First-principles data

1. BaCaPb [P63/mmc]: PBE cell volume per atom 38.8 Å3/atom
2. ZnB2O4 [No. 72]: HSE06, on the structure from r²SCAN+rVV10, of the electrons alone, at long wavelengths birefringence at the HSE06 level 0.067, refractive index from the HSE06 hybrid functional 1.668 [measured: ZnB2O4 (phase not stated): refractive index = 1.643 (at 589 nm, least principal value)]
3. CaSiN2 [No. 9], gap: G0W0: the Bethe-Salpeter equation (on r²SCAN's bands, from G0W0's gap) calculated optical gap (first bright exciton, based on the G₀W₀ band gap) 5.54 eV
4. KZnH3 [No. 160]: r2SCAN cell volume per atom 15.3 Å3/atom
5. PtS2 [No. 164]: a calculation of effective masses (r²SCAN on HSE06+D3's structure, without spin-orbit coupling) average hole effective mass 0.59 m_0, electron DOS mass 1.41 m_0, lightest principal electron mass 0.31 m_0, heaviest principal electron mass 0.34 m_0, CB to CB+1 separation ΔE at the CBM k-point 0.79 eV, DOS effective mass md* for holes 0.61 m_0
6. LuCuSe2 [No. 62]: r²SCAN+D4 electron DOS mass 1.35 m_0, smallest vertical gap to the next band up among states near the conduction band edge 0.02 eV, lightest principal electron mass 0.25 m_0, heaviest principal electron mass 2.07 m_0, CB to CB+1 separation ΔE at the CBM k-point 0.28 eV, DOS effective mass md* for holes 0.76 m_0
7. CaNiSi2 [No. 63]: r²SCAN+rVV10 ΔHf -0.62 eV per atom
8. Cs2W3O9(TeO3) [P63]: r²SCAN, of the electrons alone, at long wavelengths refraction index 2.023, optical birefringence 0.159
9. ThCr2B6 [No. 71]: PBEsol direction-averaged CLTE (PBEsol, full QHA, T = 300 K) 5.5 ppm/K, PBEsol percentage of the other modes' thermal expansion cancelled at room temperature by phonons that stiffen on expansion 0.0 %
10. SrRhIr [No. 74]: r2SCAN D_calc 11.16 g cm⁻³, energy of cohesion 5.10 eV per atom, DOS at EF 0.93 per eV per atom
11. NbSe2Cl2 [P-1]: r²SCAN+rVV10 electron effective mass m* 1.52 m_0
12. NaHoGeO4 [No. 62]: r2SCAN D_calc 5.64 g cm⁻³, energy above the convex hull of competing phases -35 meV per atom
13. tetragonal TlInSe2: r²SCAN+rVV10 D_calc 7.11 g cm⁻³, energy above the convex hull of competing phases -41 meV per atom, energy of cohesion 3.27 eV per atom [measured: density = 7.18 g/cm³ (tetragonal, single crystal, 293 K)]
14. Ca3Be2As4 [No. 12], temperature: 300: Boltzmann equation in PET-MAD, on a structure that the potential relaxed and DFT didn't direction-averaged lattice thermal conductivity at room temperature from the phonon BTE with a machine-learning interatomic potential 3.19 W/mK, maximum directional lattice thermal conductivity κ_lat at room temperature (BTE with MLIP force constants) 4.10 W/mK, lattice thermal conductivity along the least conductive direction at room temperature (BTE, machine-learned potential) 2.37 W/mK, max-to-min anisotropy ratio of the phonon thermal conductivity at room temperature from BTE calculations with a machine-learned force field 1.73, average lattice thermal conductivity without isotope scattering at room temperature from the Boltzmann transport equation with a machine-learned interatomic potential 3.20 W/mK, average phonon linewidth-to-frequency ratio at room temperature from the Boltzmann transport equation with a machine-learned interatomic potential 2.1 %
15. HgZn2 [Cmmm]: r2SCAN ΔHf 0.15 eV per atom
16. LaAu2Cd2 [No. 139]: r2SCAN frequency of the highest optical mode at q = 0 neglecting LO–TO splitting 138 cm-1, min. optical phonon freq. 51 cm-1, frequency of La vibrating in phase with its periodic images 77 cm-1
17. NdZnPO [No. 166]: HSE06 (remark: 4f levels left out) calculated E_gap 1.87 eV
18. Hg3SiF6 [No. 10]: r²SCAN+rVV10 ΔHf -2.28 eV per atom
19. Na2HfSe3 [No. 15]: r²SCAN+rVV10 D_calc 5.49 g cm⁻³, energy above the convex hull of competing phases -130 meV per atom, energy of cohesion 4.37 eV per atom
20. anti-NiAs-type MoH: r2SCAN ΔHf 0.01 eV per atom
21. Ca(ClO2)2 [No. 2]: r²SCAN+rVV10 net magnetization 0.00 μ_B/atom
22. NaCaP [No. 62]: PBEsol Fröhlich coupling constant for holes 1.20, binding energy of the large hole polaron 41.3 meV, clamped-ion dielectric constant ε∞ for polaron modeling 8.13, ε_static (polaron model input) 18.2, mean LO-phonon energy ELO 34 meV
23. Cs2BiInBr6 [No. 148]: r²SCAN+rVV10 effective hole mass mh* along the direction of largest mass 0.15 m_0, splitting between the top two valence bands at the VBM 2.67 eV, smallest vertical gap to the next band up among states near the conduction band edge 0.00 eV, minimum splitting between the top two valence bands near the VBM 2.57 eV, mean effective mass m* of the heavier charge carrier 0.40 m_0
24. AuGaCl4 [No. 140]: r2SCAN electric field gradient Vzz at the Cl site 27.59 10²¹ V/m², asymmetry parameter of the electric field gradient at the chlorine site 0.30, ³⁵Cl nuclear quadrupole resonance frequency 27.65 MHz, ³⁵Cl quadrupolar coupling constant CQ 54.50 MHz
25. HgCdSiTe4 [No. 113], start: r²SCAN: G0W0@r²SCAN lowest direct Eg^QP (G0W0 from r2SCAN) 2.04 eV, smallest vertical gap minus band gap by single-shot GW on r2SCAN orbitals 0.00 eV
26. YCu3Ga2 [No. 65]: r2SCAN minimum eigenvalue of the electron-phonon resistivity tensor ρe-ph at room temperature 11.07 uOhm cm, resistivity anisotropy ρ_max/ρ_min 1.31, ρph(77 K) from Ziman's formula with r2SCAN 2.10 uOhm cm, r2SCAN phonon-limited TCR at room temperature 0.356 % per K, Drude relaxation time at room temperature (r2SCAN) 11.5 fs, r2SCAN plasma frequency 5.88 eV
27. Na2BeI4 [No. 70]: HSE06 calculated E_gap 4.56 eV
28. LiMg2InS4 [No. 10]: r2SCAN ε∞ (r2SCAN) 5.94
29. Ni6SiSb [No. 123]: r2SCAN r2SCAN plasma frequency 3.12 eV, ρ(300 K) for 8 nm × 8 nm wire from r2SCAN 37.3 uOhm cm, ρph(77 K) from Ziman's formula with r2SCAN 3.19 uOhm cm, r2SCAN phonon-limited TCR at room temperature 0.369 % per K, Drude relaxation time at room temperature (r2SCAN) 22.3 fs, resistivity anisotropy ρ_max/ρ_min (r2SCAN) 1.43
30. HfSiTe [No. 129]: PBEsol calculated E_gap 0.00 eV
31. RbK2TbCl6 [No. 146]: r2SCAN cell volume per atom 33.4 Å3/atom
32. rhombohedral LaOF: HSE06 calculated E_gap 5.85 eV